First-principles data

InP (F-43m) with Al on 6.25% of the In sites (1.2×10²¹ cm⁻³) (periodic array of neutral dopants, at the undoped r2SCAN+rVV10 lattice, no spin-orbit coupling) was studied in HSE06 on r²SCAN geometries (remark: not checked against measurements), where its impurity scattering potential for electrons (rms matrix element times cell volume) at q = 1.07 Å⁻¹ and 0.81 eV from the conduction band edge equals 11 eV Å³. ZnSe (F-43m) with Al on 1.56% of the Zn sites (3.4×10²⁰ cm⁻³) (periodic array of neutral dopants, at the undoped r2SCAN lattice, no spin-orbit coupling) was studied in TASK on r²SCAN geometries (remark: not checked against measurements), where its impurity scattering potential for electrons (rms matrix element times cell volume) at q = 0.48 Å⁻¹ and 0.94 eV from the conduction band edge equals 79 eV Å³. Within HSE06 on r²SCAN geometries, InN (P63mc) with O on 2.78% of the N sites (8.9×10²⁰ cm⁻³) (periodic array of neutral dopants, at the undoped r2SCAN lattice, no spin-orbit coupling) (remark: not checked against measurements) is found to have an impurity scattering potential for electrons (rms matrix element times cell volume) at q = 0.55 Å⁻¹ and 1.44 eV from the conduction band edge of 41 eV Å³. Within HSE06 on r²SCAN geometries, GaN (hexagonal, P63mc) with 2.78% Bi occupancy on the N site (1.2×10²¹ cm⁻³) (periodic neutral impurities, r2SCAN lattice of the undoped host, spin-orbit coupling neglected) (remark: not checked against measurements) is found to have an impurity scattering potential for electrons (rms matrix element times cell volume) at q = 0.61 Å⁻¹ and 1.21 eV from the conduction band edge of 81 eV Å³. Within TASK on r²SCAN geometries, In2O3 (Ia-3) with Nb on 1.56% of the In sites (4.8×10²⁰ cm⁻³) (periodic array of neutral dopants, site beside 6 O, at the undoped r2SCAN lattice, site symmetry 2, no spin-orbit coupling) (remark: not checked against measurements) is found to have an impurity scattering potential for electrons (rms matrix element times cell volume) at q = 0.54 Å⁻¹ and 0.99 eV from the conduction band edge of 69 eV Å³. Within HSE06 on r²SCAN geometries, InGaZnO4 (R3m) with P on 11.1% of the Zn sites (1.4×10²¹ cm⁻³) (crystal with Ga and Zn in separate layers, periodic array of neutral dopants, at the undoped r2SCAN lattice, site symmetry m, no spin-orbit coupling) (remark: not checked against measurements; the host is distorted throughout the cell; another form is close in energy, and other methods may prefer it) is found to have an impurity scattering potential for electrons (rms matrix element times cell volume) at q = 0.73 Å⁻¹ and 1.51 eV from the conduction band edge of 38 eV Å³. AlN (hexagonal, P63mc) with 2.78% B occupancy on the Al site (1.3×10²¹ cm⁻³) (periodic neutral impurities, r2SCAN lattice of the undoped host, spin-orbit coupling neglected) was studied in HSE06 on r²SCAN geometries (remark: not checked against measurements), where its impurity scattering potential for electrons (rms matrix element times cell volume) at q = 0.63 Å⁻¹ and 0.80 eV from the conduction band edge equals 38 eV Å³. Within DFT (r2SCAN), cubic ZnS (F-43m) with Br on 1.56% of the S sites (4.0×10²⁰ cm⁻³) (periodic array of neutral dopants, at the undoped r2SCAN lattice, no spin-orbit coupling) (remark: not checked against measurements) is found to have an impurity scattering potential for electrons (rms matrix element times cell volume) at q = 0.51 Å⁻¹ and 0.81 eV from the conduction band edge of 67 eV Å³. BP:C (F-43m, [C] = 1.3×10²¹ cm⁻³, 3.12% of the B sublattice) (periodic neutral impurities, r2SCAN lattice of the undoped host, spin-orbit coupling neglected) was studied in LAK on r²SCAN geometries (remark: not checked against measurements), where its impurity scattering potential for electrons (rms matrix element times cell volume) at q = 0.69 Å⁻¹ and 0.04 eV from the conduction band edge equals 52 eV Å³. Within TASK on r²SCAN geometries, diamond (Fd-3m structure) in which antimony substitutes for 3.12% of the carbon atoms (5.5×10²¹ impurities per cubic centimeter) (periodic neutral impurities, r2SCAN lattice of the undoped host, spin-orbit coupling neglected) (remark: not checked against measurements) is found to have an impurity scattering potential for electrons (rms matrix element times cell volume) at q = 1.25 Å⁻¹ and 0.34 eV from the conduction band edge of 24 eV Å³. Within LAK on r²SCAN geometries, F-43m InSb containing 4.5×10²⁰ cm⁻³ of Ga_In defects (3.12% of In sites) (ordered doping with neutral centers, lattice parameters constrained to undoped r2SCAN+rVV10 values, excluding spin-orbit coupling) (remark: not checked against measurements) is found to have an impurity scattering potential for electrons (rms matrix element times cell volume) at q = 0.83 Å⁻¹ and 0.74 eV from the conduction band edge of 91 eV Å³. SrTiO$_{3}$ in the cubic Pm-3m structure with 6.25% of the Ti atoms replaced by Ge (1.0×10²¹ cm⁻³) (periodic neutral impurities, r2SCAN lattice of the undoped host, spin-orbit coupling neglected) was studied in TASK on r²SCAN geometries (remark: not checked against measurements), where its impurity scattering potential for electrons (rms matrix element times cell volume) at q = 0.80 Å⁻¹ and 0.09 eV from the conduction band edge equals 77 eV Å³. rutile GeO2 (P42/mnm) with Sn on 2.08% of the Ge sites (7.5×10²⁰ cm⁻³) (periodic array of neutral dopants, at the undoped r2SCAN lattice, no spin-orbit coupling) was studied in TASK on r²SCAN geometries (remark: not checked against measurements), where its impurity scattering potential for electrons (rms matrix element times cell volume) at q = 0.62 Å⁻¹ and 1.07 eV from the conduction band edge equals 11 eV Å³. ZnO:S (P6₃mc) with [S] = 5.9×10²⁰ cm⁻³ (1.39% of O sites) (periodic neutral impurities, r2SCAN lattice of the undoped host, spin-orbit coupling neglected) was studied in DFT (r2SCAN) (remark: not checked against measurements), where its impurity scattering potential for electrons (rms matrix element times cell volume) at q = 0.40 Å⁻¹ and 0.54 eV from the conduction band edge equals 44 eV Å³. Within LAK on r²SCAN geometries, the Ia-3 phase of In$_{2}$O$_{3}$ with germanium incorporated at 1.56% of its indium sites (4.8×10²⁰ dopants per cm³) (periodic supercell, dopant charge state q = 0, site next to 6 O, undoped r2SCAN cell parameters, site point group -3, SOC not included) (remark: not checked against measurements; another form is close in energy, and other methods may prefer it) is found to have an impurity scattering potential for electrons (rms matrix element times cell volume) at q = 0.54 Å⁻¹ and 0.99 eV from the conduction band edge of 41 eV Å³. anatase TiO$_{2}$ (I41/amd) with F/(F+O) = 1.56% (9.1×10²⁰ cm⁻³) (periodic neutral impurities, r2SCAN lattice of the undoped host, spin-orbit coupling neglected) was studied in DFT (r2SCAN) (remark: not checked against measurements), where its impurity scattering potential for electrons (rms matrix element times cell volume) at q = 0.66 Å⁻¹ and 0.12 eV from the conduction band edge equals 6 eV Å³.